We ran r2SCAN ΔSCF on r2SCAN+rVV10 geometries on a Mo atom (in C6H6Mo; bonded to 6 C, and to O and 3 Ru of the surface) of reacted Mo(C6H6)2 (split into C6H6Mo (on O and Ru) and C6H6 (with no bond to the surface)) on Ru(0001) surface with a 1/4 ML p(2×2) oxygen adlayer in hcp hollow sites (adsorbed at an areal density of 0.99/nm²) (remark: not checked against measurements; other products may be lower; less sure for a transition metal in a compound) and found that its core-level Mo 3d5/2 binding-energy shift (relative to Mo bonded to 12 C in gaseous Mo(C6H6)2, after adding the adsorbate-free surface's work function) is 0.80 eV, its initial-state part of the Mo 3d5/2 shift (relative to Mo bonded to 12 C in gaseous Mo(C6H6)2, after adding the adsorbate-free surface's work function) is 3.63 eV and its final-state (screening) part of the Mo 3d5/2 shift (relative to Mo bonded to 12 C in gaseous Mo(C6H6)2, after adding the adsorbate-free surface's work function) is -2.83 eV.

When the reaction imidazole → N2C3H3* + H* (by N-H scission) on amorphous Al2O3 with 7.2×10¹⁴ OH/cm² (1.11 nm² supercell, gas pressure 10 Pa) is calculated with transition-state theory on r2SCAN+rVV10 (remark: this method missed its lab check on sticking probabilities; one patch of a glass that a learned potential made; the product can fall back, so it assumes a further step that takes 1 s; the product is barely a minimum; the slab has a lower form; with estimated vibrations), the log10 of the net rate per site in s⁻¹, ignoring competing reactions (150 °C) is -21.0, the log10 of the net rate per site in s⁻¹, ignoring competing reactions (250 °C) is -17.3, the log10 of the net rate per site in s⁻¹, ignoring competing reactions (350 °C) is -16.1 and the log10 of the net rate per site in s⁻¹, ignoring competing reactions (450 °C) is -15.8.

When Cu on a lattice site in diamond cubic silicon [Fd-3m, no. 227] is calculated with HSE06 (remark: less sure for a partly filled d or f shell; this method missed its lab check), the transition level above valence band (+1/0) is 0.21 eV, the transition level below conduction band (+1/0) is 0.93 eV, the transition level above valence band (0/-1) is 0.51 eV and the transition level below conduction band (0/-1) is 0.63 eV. When Si (Fd-3m) is measured, the defect level above the valence band is 0.24 eV (for Cu, deep donor), the defect level below the conduction band is 0.87 eV (for Cu, donor), the defect level above the valence band is 0.24 eV (for Cu, acceptor, lowest of three levels) and the defect level above the valence band is 0.24 eV (for Cu, acceptor, atomic configuration uncertain, Hall effect or DLTS).

We ran r2SCAN on r2SCAN+rVV10 geometries on an O atom (bonded to C and Si) of intact adsorbed Si(OEt)4 on pristine RuAl(110) (adsorbed at an areal density of 1.00/nm²) (remark: at best metastable, as a reacted form is lower) and found that its Bader charge of O (ground state) is -1.38 e, its Bader charge of O (with the core hole, counting its charge) is -0.80 e and its adsorbate's gain of Bader electrons with the core hole (which overstates the charge transfer) is 0.65.

When the reaction SiH2N(CH3)2* → N(CH3)2* + SiH2* on Si-terminated ZrSi2(021) (axes c < a < b) is calculated with optB88-vdW//rev-vdW-DF2 (remark: the same calculation in rev-vdW-DF2 missed its lab check), the activation barrier from the adsorbed reactant is 0.49 eV.

When an O atom (bonded to 4 In; 2.76 Å from the defect) at an O vacancy (charge 0; the missing O was bonded to 4 In; nearest metals In at 1.6 Å, In at 1.8 Å, In at 2.4 Å, In at 2.5 Å and In at 3.7 Å) in amorphous In2O3 is calculated with r2SCAN (remark: not checked against measurements; a learned potential made the glass; with the core hole its sign may differ), the initial-state O 1s binding-energy shift (relative to its element's mean in the defect-free film) is 0.10 eV and the initial-state O 1s binding-energy shift (relative to the same atom without the defect) is -0.12 eV.

We ran transition-state theory with Eckart tunneling on CCSD(T)//ωB97X-D3(BJ) on the gas-phase protolysis MoOF4 + HN(CH3)2 → MoO(N(CH3)2)F3 + HF (remark: the same calculation in ωB97M-V missed its lab check on rates; its basis overbinds saddles with such heavy atoms, so the barrier is probably too low) and found that its log10 of the rate constant in cm³ molecule⁻¹ s⁻¹ (100 °C, high-pressure limit) is -16.4, its log10 of the rate constant in cm³ molecule⁻¹ s⁻¹ (200 °C, high-pressure limit) is -15.9, its log10 of the rate constant in cm³ molecule⁻¹ s⁻¹ (300 °C, high-pressure limit) is -15.6 and its log10 of the rate constant in cm³ molecule⁻¹ s⁻¹ (400 °C, high-pressure limit) is -15.3.

When an O atom (bonded to 1 In and 2 Ga; to 2 In and 1 Ga without the defect; 2.89 Å from the defect) at an O vacancy (charge 0; the missing O was bonded to 1 Ga and 2 Zn; nearest metals Ga at 1.4 Å, Zn at 1.8 Å, Zn at 1.9 Å, Ga at 2.9 Å and Ga at 3.0 Å) in InGaZnO4 (amorphous, quench rate = 3 K/ps) is calculated with LAK on r2SCAN geometries (remark: such values missed their lab check; a learned potential made the glass; the sign means little, as η is near 1), the quadrupole coupling C_Q of ¹⁷O is -3.54 MHz.